First-principles data

[PET-OMat-S (machine-learned potential)] rhombohedral MnHgSe2 (manganese mercury selenide) (space group R-3m, rhombohedral): cell volume per atom = 25.0 Å³ per atom
[PBEsol] monoclinic Ag2MnCr2S6 (silver manganese chromium sulfide) (space group C2/m, monoclinic): Debye temperature Θ_D from the average sound velocity = 231.4 K
[RS-DDH] trigonal Mg2SiO4 (space group P-3m1, trigonal), substitutional cobalt on the silicon site, site fraction 1/6 (remark: doubtful): computed width of the largest electronic gap close to E_F = 5.024 eV; vs expt.: undoped Mg2SiO4 (forsterite, Pnma): optical gap 7.5 eV (single crystal, onset of absorption, possibly excitonic, band gap may be higher, optical transmission)
[PBEsol] cubic Zr7Te (zirconium telluride) (space group Fm-3m, cubic), substitutional chlorine on the tellurium site, site fraction 1/4: substitution energy = 1.91 eV
[PBEsol] orthorhombic CsFeF4 (cesium iron fluoride) (space group Pbcm, orthorhombic), substitutional rubidium on the cesium site, site fraction 1/4 (remark: not the ground state): total magnetic moment per cell = 20 Bohr magnetons, maximum site-projected spin moment = 4.000 Bohr magnetons
[PET-OMat-S (machine-learned potential)] trigonal Zr3CuAl3Si2 (zirconium copper aluminum silicide) (space group P31m, trigonal), substitutional lead on the aluminum site, site fraction 1/9: substitution energy = 2.29 eV
[PBEsol+DMFT] monoclinic FeCr2Se4 (iron chromium selenide) (space group C2/m, monoclinic): computed bandgap = 0.00 eV
[LDA] BaAgCuS2 (space group Cmme): E_form = -1.06 eV atom⁻¹
[r²SCAN+SOC] orthorhombic ordered GeSe0.75Te0.25 (space group Pmn21, orthorhombic), substitutional chlorine on the tellurium site, site fraction 1/4: computed width of the largest electronic gap close to E_F = 0.637 eV, computed gap between the highest occupied and lowest unoccupied levels = 0.000 eV
[LDA] tetragonal NdRh2P2 (neodymium rhodium phosphide) (space group P4/nmm, tetragonal): density of states within about 0.2 eV of the Fermi energy = 1.191 states/eV per atom, degree of spin polarisation around E_F = 60.87 %, maximum site-projected spin moment = 3.516 Bohr magnetons
[r2SCAN] TiB (space group Pnma), O substituting for B, 1 in 16: lattice parameter a = 6.058 Å, cell parameter along the b axis = 3.057 Å, c-axis length = 4.600 Å, average bond length at the dopant site (2 nearest neighbors) = 2.011 Å, volume change per atom = 0.490 %
[HSE06] tetragonal Cs2PtF4Cl2(100) surface (space group I4/mmm, tetragonal), 13.9 Å thin film: computed lowest direct bandgap = 3.702 eV
[vdW-DF] trigonal intermetallic RhCu2 (space group P-3m1, trigonal), substitutional iron on the rhodium site, site fraction 1/9: density of states within about 0.4 eV of the Fermi energy = 0.713 states/eV per atom, maximum site-projected spin moment = 2.803 Bohr magnetons
[PBEsol] tetragonal intermetallic VAu8(001) surface (space group I4/mmm, tetragonal), 8.0 Å thin film (remark: not the ground state): work function φ = 5.00 eV
[r2SCAN] monoclinic SnGe2Se6 (space group C2/c, monoclinic): computed bandgap = 1.53 eV
[WC] fergusonite YNbO4 (space group C2/c), Br substituting for O (4-fold site), 1 in 16: total magnetic moment per cell = 1 Bohr magnetons, maximum site-projected spin moment = 0.508 Bohr magnetons
[HISS] monoclinic Au2AgTe4 (gold silver telluride) (space group C2/c, monoclinic), neutral silver-site vacancy, supercell size: 28 atoms: density of states within about 0.4 eV of the Fermi energy = 0.379 states/eV per atom
[HSE06] tetragonal intermetallic EuZn2Sn2 (space group P4/nmm, tetragonal): net magnetization = 1.39 μB/atom
[r2SCAN] PtPdSi2 (space group Pmc21): lattice parameter a = 3.544 Å, cell parameter along the b axis = 6.046 Å, c-axis length = 5.582 Å
[r2SCAN] tetragonal intermetallic WCoPt2(100) surface (space group I4/mmm, tetragonal), 7.5 Å thin film: density of states within about 0.2 eV of the Fermi energy = 0.579 states/eV per atom, degree of spin polarisation around E_F = -14.40 %, maximum site-projected spin moment = 1.998 Bohr magnetons
[rSCAN] rhombohedral ordered Sn0.5Ge0.5 (space group R3m, rhombohedral), neutral germanium-site vacancy (site 1 of 4), 32-atom supercell, Sn-rich conditions (remark: doubtful: it includes the strain energy of another functional's geometry): defect formation enthalpy ΔH_f = 1.88 eV
[r2SCAN] orthorhombic MgCoAs (magnesium cobalt arsenide) (space group Pnma, orthorhombic), (110)-oriented surface, 6.7 Å thin film (remark: doubtful): surface energy per unit area = 1.29 J m-2
[PBEsol] orthorhombic intermetallic Ti2Pt3Ni3 (space group Pmmm, orthorhombic), neutral platinum-on-titanium antisite defect, relative to the pure elements, supercell of 32 atoms: defect formation enthalpy ΔH_f = 2.76 eV
[PBEsol] tetragonal FeAlGe (iron aluminum germanide) (space group I4mm, tetragonal), neutral germanium-on-iron antisite defect, relative to the pure elements, supercell of 27 atoms: defect formation enthalpy ΔH_f = 3.76 eV